DFT (LDA) gives the ZnCu2Au(100) surface in I4/mmm (thickness t = 7.5 Å) (remark: doubtful: the k-mesh, or the interpolation on it, may be too coarse) a DOS within ~0.2 eV of E_F of 0.296 states/eV per atom. HISS predicts that the PtNaCsAs2(100) surface in Cmcm (thickness t = 10.2 Å) has a calculated bandgap energy of 1.11 eV. DFT (r2SCAN) gives neutral V_Y in ordered YSc0.5Ga0.5N2 in C2/m (32-atom supercell) (remark: doubtful: the moment doesn't fit the electron count, so bands are partly filled on this k-mesh) a net spin magnetisation per cell of 2.829 μB and a largest single-site spin moment (m_max) of 0.642 μB. DFT-PBEsol gives Zr2Co3Si4 in Cmce (remark: without LO-TO splitting) a highest-frequency Γ mode without LO–TO splitting of 438 cm⁻¹. hybrid DFT (HSE06) gives neutral V_Se (5-fold site) in ZrSc6Se8 in I4/mmm (30-atom supercell, elemental reference states) (remark: doubtful: it includes the strain energy of another functional's geometry) a defect formation energy of 3.67 eV. hybrid DFT (HSE06) predicts that neutral Cu_i in Mn2CuGe2 in Pmma (30-atom supercell) has a DOS within ~0.4 eV of E_F of 0.328 states/eV per atom, a spin polarization near the Fermi level of -18.88 %, a net spin magnetisation per cell of 38.87 μB and a largest single-site spin moment (m_max) of 3.738 μB. DFT (LDA) gives a neutral Ni vacancy (site 3 of 3) in La2Ni4GaSi3 in P-4m2 (30-atom cell) a DOS within ~0.4 eV of E_F of 0.699 states/eV per atom. DFT-PBEsol gives N_C in HfSrB2C2 in P-3m1 (1 of 8 replaced) a DOS within ~0.4 eV of E_F of 0.229 states/eV per atom. DFT (r2SCAN) predicts that Al2MgBa in C2/m has a DOS within ~0.4 eV of E_F of 0.613 states/eV per atom, a Voigt–Reuss–Hill shear modulus of 20.57 GPa, a Young's modulus (Voigt–Reuss–Hill average) of 51.80 GPa, a ν (Hill average) of 0.259, a polycrystalline longitudinal sound velocity of 4.591 km/s and a transverse acoustic velocity v_T in polycrystalline form of 2.618 km/s. DFT-PBEsol gives Sn substituting for Nb in Nb2O5 in P-1 (1 in 8) (remark: doubtful: it relaxed to a cell whose proportions differ from the given one's by over 8%) a net spin magnetisation per cell of 0.664 μB and a largest single-site spin moment (m_max) of 0.075 μB. hybrid DFT (HSE06) predicts that a film, in (11-20) orientation, of AlCu2Co (~8 Å thick, outermost Al replaced by In) has a DOS within ~0.2 eV of E_F of 0.206 states/eV per atom, a spin polarization near the Fermi level of -7.95 % and a largest single-site spin moment (m_max) of 2.004 μB. PBEsol+D3 predicts that Zn4CdMgS6 in Cm (remark: doubtful: it includes the strain energy of another functional's geometry) has an E_form of -0.95 eV atom⁻¹. hybrid DFT (HSE06) gives a neutral Sc vacancy (next to 3 In, 2 Sc and 3 Te) in Sc10In3Te3 in P-62m (32-atom cell, from the pure elements) (remark: doubtful: it includes the strain energy of another functional's geometry) a defect formation energy of 1.21 eV. DFT-PBEsol predicts that a neutral S vacancy (6-fold site) in LaScNiS3 in P21/m (24-atom cell, from the pure elements) has a defect formation energy of 4.15 eV. DFT-PBEsol predicts that SnAg6SO8 in I4_1/amd has a volume of 14.1 A^3/atom. DFT (r2SCAN) gives W_Ce in ceria (cerium(IV) oxide) (1 of 16 replaced) a net spin magnetisation per cell of 2 μB and a largest single-site spin moment (m_max) of 0.689 μB. hybrid DFT (HSE06) predicts that Ta2W2Mo in R-3m (remark: doubtful: it includes the strain energy of another functional's geometry) has an E_form of -0.08 eV atom⁻¹. DFT (r2SCAN) gives the LuNaSe2(10-10) surface in R-3m (thickness t = 10.4 Å) an ionisation energy of 4.26 eV. optB88-vdW gives the Mg2GeSi2O8(001) surface in C2/m (thickness t = 22.9 Å) an ionisation energy of 6.73 eV. DFT-PBEsol gives Cd_Zn in ordered Hg0.8Zn0.2Se in I-4m2 (1 of 5 replaced) a calculated HOMO-LUMO gap of 0.000 eV. DFT (r2SCAN) gives Au4NiY5 in P4/mmm an E_form of -0.80 eV atom⁻¹. TM gives Fe_In in damiaoite (In2Pt) (1 of 16 replaced) a DOS within ~0.4 eV of E_F of 0.466 states/eV per atom, a spin polarization near the Fermi level of -16.39 % and a largest single-site spin moment (m_max) of 3.112 μB. N12 gives neutral V_Cs in CsGeBrI2 in P1 (30-atom supercell, elemental reference states) (remark: doubtful: it includes the strain energy of another functional's geometry) a defect formation energy of 3.04 eV. hybrid DFT (HSE06) gives Ag2In3 in P4/mbm a calculated bandgap energy of 0.00 eV.